Task: estimate the DFT (r2SCAN) result for ZrNiGa [No. 189].
Answer: percent expansion of the a axis for 1% volume expansion 0.33 and Δc/c (%) per 1% ΔV/V 0.34

Q: What does DFT (r2SCAN) give for LaRhO3 [No. 62]?
A: The percent expansion of the a axis for 1% volume expansion is 0.43, the percent change in lattice parameter b per 1% change in volume is 0.28 and the Δc/c (%) per 1% ΔV/V is 0.29.

Q: What does DFT (r2SCAN) give for Sc2MoO6 [No. 136]?
A: The percent expansion of the a axis for 1% volume expansion is 0.39 and the Δc/c (%) per 1% ΔV/V is 0.22.

Task: estimate the r2SCAN+rVV10 result for Bi2GeS4 [No. 166].
Answer: percent expansion of the a axis for 1% volume expansion 0.17 and Δc/c (%) per 1% ΔV/V 0.67

Q: What does DFT (r2SCAN) give for Cu2Cd Laves phase [P63/mmc]?
A: The percent expansion of the a axis for 1% volume expansion is 0.33 and the Δc/c (%) per 1% ΔV/V is 0.33.

Task: estimate the DFT (r2SCAN) result for BeO [P63/m].
Answer: percent expansion of the a axis for 1% volume expansion 0.36 and Δc/c (%) per 1% ΔV/V 0.27

Q: What does DFT (r2SCAN) give for theta-CuAl2 [No. 140]?
A: The percent expansion of the a axis for 1% volume expansion is 0.33 and the Δc/c (%) per 1% ΔV/V is 0.35.

Task: estimate the DFT (r2SCAN) result for chalcopyrite ZnSnP2.
Answer: percent expansion of the a axis for 1% volume expansion 0.34 and Δc/c (%) per 1% ΔV/V 0.32

Task: estimate the DFT (r2SCAN) result for Hg3AsS4Br [No. 186].
Answer: percent expansion of the a axis for 1% volume expansion 0.07 and Δc/c (%) per 1% ΔV/V 0.85

Q: What does DFT (r2SCAN) give for CaGa [No. 63]?
A: The percent expansion of the a axis for 1% volume expansion is 0.68, the percent change in lattice parameter b per 1% change in volume is 0.19 and the Δc/c (%) per 1% ΔV/V is 0.13.

Q: What does DFT (r2SCAN) give for Ti3ZnN [No. 63]?
A: The percent expansion of the a axis for 1% volume expansion is 0.26, the percent change in lattice parameter b per 1% change in volume is 0.44 and the Δc/c (%) per 1% ΔV/V is 0.30.

Q: What does DFT (r2SCAN) give for Ga5P3Se3 [No. 25]?
A: The percent expansion of the a axis for 1% volume expansion is 0.30, the percent change in lattice parameter b per 1% change in volume is 0.34 and the Δc/c (%) per 1% ΔV/V is 0.36.

Q: What does DFT (r2SCAN) give for ordered Ca2Ge0.5Si0.5 [No. 166]?
A: The percent expansion of the a axis for 1% volume expansion is 0.33 and the Δc/c (%) per 1% ΔV/V is 0.33.

Q: What does DFT (r2SCAN) give for LaNi [Cmcm]?
A: The percent expansion of the a axis for 1% volume expansion is 0.24, the percent change in lattice parameter b per 1% change in volume is 0.77 and the Δc/c (%) per 1% ΔV/V is -0.01.

Q: What does r2SCAN+rVV10 give for VTe2 [No. 12]?
A: The percent expansion of the a axis for 1% volume expansion is 0.09, the percent change in lattice parameter b per 1% change in volume is 0.11 and the Δc/c (%) per 1% ΔV/V is 0.80.

Q: What does r2SCAN+rVV10 give for BiSb2Te3 [No. 164]?
A: The percent expansion of the a axis for 1% volume expansion is 0.15 and the Δc/c (%) per 1% ΔV/V is 0.69.

Task: estimate the DFT (r2SCAN) result for FeCo6Al5 [Cmmm].
Answer: percent expansion of the a axis for 1% volume expansion 0.35, percent change in lattice parameter b per 1% change in volume 0.35 and Δc/c (%) per 1% ΔV/V 0.29

Task: estimate the DFT (r2SCAN) result for AgCu2PS4 [Pmn21].
Answer: percent expansion of the a axis for 1% volume expansion 0.34, percent change in lattice parameter b per 1% change in volume 0.39 and Δc/c (%) per 1% ΔV/V 0.28

Q: What does DFT (r2SCAN) give for CaPdSi [P21/c]?
A: The percent expansion of the a axis for 1% volume expansion is 0.41, the percent change in lattice parameter b per 1% change in volume is 0.51 and the Δc/c (%) per 1% ΔV/V is 0.17.

Task: estimate the DFT (r2SCAN) result for MnPdAs [No. 189].
Answer: percent expansion of the a axis for 1% volume expansion 0.30 and Δc/c (%) per 1% ΔV/V 0.40

Task: estimate the DFT (r2SCAN) result for Ga2Ge2O7 [No. 14].
Answer: percent expansion of the a axis for 1% volume expansion 0.21, percent change in lattice parameter b per 1% change in volume 0.32 and Δc/c (%) per 1% ΔV/V 0.52

Q: What does DFT (r2SCAN) give for EuZnSbF [P4/nmm]?
A: The percent expansion of the a axis for 1% volume expansion is 0.24 and the Δc/c (%) per 1% ΔV/V is 0.53.

Task: estimate the DFT (r2SCAN) result for alpha-Ta2C.
Answer: percent expansion of the a axis for 1% volume expansion 0.34 and Δc/c (%) per 1% ΔV/V 0.33

Task: estimate the DFT (r2SCAN) result for La5Ge3 [No. 193].
Answer: percent expansion of the a axis for 1% volume expansion 0.23 and Δc/c (%) per 1% ΔV/V 0.55

Q: What does DFT (r2SCAN) give for PrRuSi2 [No. 11]?
A: The percent expansion of the a axis for 1% volume expansion is 0.25, the percent change in lattice parameter b per 1% change in volume is 0.44 and the Δc/c (%) per 1% ΔV/V is 0.31.

Task: estimate the r2SCAN+rVV10 result for orthorhombic Sb2Se3.
Answer: percent expansion of the a axis for 1% volume expansion 0.61, percent change in lattice parameter b per 1% change in volume 0.08 and Δc/c (%) per 1% ΔV/V 0.30

Task: estimate the DFT (r2SCAN) result for ScRu6P4 [P-6m2].
Answer: percent expansion of the a axis for 1% volume expansion 0.31 and Δc/c (%) per 1% ΔV/V 0.38

Q: What does DFT (r2SCAN) give for RhTaO4 [I41md]?
A: The percent expansion of the a axis for 1% volume expansion is 0.35 and the Δc/c (%) per 1% ΔV/V is 0.30.

Q: What does DFT (r2SCAN) give for Lu2GeO5 [No. 14]?
A: The percent expansion of the a axis for 1% volume expansion is 0.43, the percent change in lattice parameter b per 1% change in volume is 0.06 and the Δc/c (%) per 1% ΔV/V is 0.53.

Task: estimate the DFT (r2SCAN) result for Mo5Ge3 [I4/mcm].
Answer: percent expansion of the a axis for 1% volume expansion 0.31 and Δc/c (%) per 1% ΔV/V 0.38

Task: estimate the r2SCAN+U result for Ta2VO6 [P-31m].
Answer: percent expansion of the a axis for 1% volume expansion 0.16 and Δc/c (%) per 1% ΔV/V 0.69

Task: estimate the DFT (r2SCAN) result for α-Hf2O(PO4)2 [No. 12].
Answer: percent expansion of the a axis for 1% volume expansion 0.49, percent change in lattice parameter b per 1% change in volume -0.01 and Δc/c (%) per 1% ΔV/V 0.74